Computed values

the reaction CH3C(CH3)NCCH3* → CH3C(CH2)NCCH3* + H* on Al-terminated θ-CuAl2(001) was studied in harmonic transition-state theory on r2SCAN+rVV10//rev-vdW-DF2 (remark: the same calculation in rev-vdW-DF2 missed its lab check on barriers), where its log10 of the forward rate constant in s⁻¹ (200 °C) equals 1.6, its log10 of the forward rate constant in s⁻¹ (300 °C) equals 3.5, its log10 of the forward rate constant in s⁻¹ (400 °C) equals 4.9 and its log10 of the backward rate constant in s⁻¹ (300 °C, per site at unit coverages) equals 5.0.
Within harmonic transition-state theory on rev-vdW-DF2, the surface reaction cyclo[C(CH2CH3)(SiH)CHCHCHCH](ads) → EtCp(ads) + SiH(ads) on Ni-terminated δ-Ni2Si(100) (b < a < c setting) (remark: this method missed its lab check on barriers) is found to have a log10 of the forward rate constant in s⁻¹ (200 °C) of 6.1, a log10 of the forward rate constant in s⁻¹ (300 °C) of 7.4, a log10 of the forward rate constant in s⁻¹ (400 °C) of 8.4 and a log10 of the backward rate constant in s⁻¹ (300 °C, per site at unit coverages) of 6.0.
the reaction Mo((CH3)3CN)2(N(CH3)2)2* → Mo((CH3)3CN)(N(CH3)2)2* + (CH3)3CN* on Mo(110) precovered with 3.4 C2H5 per nm² (1.75 nm² cell) was studied in harmonic transition-state theory on RPBE//rev-vdW-DF2 (remark: the layer rearranges into a higher form than its reference, and a lower one may exist; may be too fast, as any rise to the separated fragments isn't counted; the reactant is unbound in this method, so this means little), where its log10 of the forward rate constant in s⁻¹ (200 °C) equals 7.0, its log10 of the forward rate constant in s⁻¹ (300 °C) equals 8.2 and its log10 of the forward rate constant in s⁻¹ (400 °C) equals 9.0.
dissociation of adsorbed MoOBr2 into MoOBr* and Br* on Si-terminated Mo3Si(110) was studied in harmonic transition-state theory on RPBE//rev-vdW-DF2, where its log10 of the forward rate constant in s⁻¹ (200 °C) equals 13.0, its log10 of the forward rate constant in s⁻¹ (300 °C) equals 13.1, its log10 of the forward rate constant in s⁻¹ (400 °C) equals 13.0 and its log10 of the backward rate constant in s⁻¹ (300 °C, per site at unit coverages) equals 11.0.
the reaction Hacac* → acac* + H* on Pt(111) (Hacac: acetylacetone (enol), acac: acetylacetonate) was studied in harmonic transition-state theory on RPBE//rev-vdW-DF2 (remark: the reactant is unbound in this method, so this means little), where its log10 of the forward rate constant in s⁻¹ (200 °C) equals 11.1, its log10 of the forward rate constant in s⁻¹ (300 °C) equals 11.7 and its log10 of the forward rate constant in s⁻¹ (400 °C) equals 12.1.
Within harmonic transition-state theory on rev-vdW-DF2, the reaction cyclo[CCCH2CH2CCH(O)CH2CH2]* + O* → cyclo[CCCH2CH2CH(O)CCHCH2]* + OH* on Ir(211) (remark: this method missed its lab check on barriers) is found to have a log10 of the forward rate constant in s⁻¹ (200 °C, per site at unit coverages) of -3.5, a log10 of the forward rate constant in s⁻¹ (300 °C, per site at unit coverages) of -0.6, a log10 of the forward rate constant in s⁻¹ (400 °C, per site at unit coverages) of 1.4 and a log10 of the backward rate constant in s⁻¹ (300 °C, per site at unit coverages) of -3.5.
CH* → C* + H* on the Al-terminated (100) surface of RuAl was studied in harmonic transition-state theory on rev-vdW-DF2 (remark: this method missed its lab check on barriers; the barrier may be too low, as DFT didn't follow the whole path), where its log10 of the forward rate constant in s⁻¹ (200 °C) equals -1.7, its log10 of the forward rate constant in s⁻¹ (300 °C) equals 0.8, its log10 of the forward rate constant in s⁻¹ (400 °C) equals 2.6 and its log10 of the backward rate constant in s⁻¹ (300 °C, per site at unit coverages) equals 5.2.
Within harmonic transition-state theory on optB88-vdW//rev-vdW-DF2, the reaction SiI(CH3)3* → Si(CH3)3* + I* on Cu(111) (remark: the same calculation in rev-vdW-DF2 missed its lab check on barriers) is found to have a log10 of the forward rate constant in s⁻¹ (200 °C) of 4.5, a log10 of the forward rate constant in s⁻¹ (300 °C) of 5.9, a log10 of the forward rate constant in s⁻¹ (400 °C) of 6.8, a log10 of the backward rate constant in s⁻¹ (300 °C, per site at unit coverages) of 0.8 and a log10 of the reaction probability per collision from the gas (300 °C) of -3.8.